Formula; Space group; Case; Method; Computed band gap [eV]
tetragonal Cu₃Ag₃N₂; P-4m2; +1.5% axial strain in the [110] direction; DFT-r2SCAN; 0.57